First-principles data

Formula; Symmetry; Method; Remark; Energy relative to the P1 structure [meV/atom]
SiO2; P6222; DFT (PBEsol); doubtful: it includes the strain energy of another functional's geometry; -28.61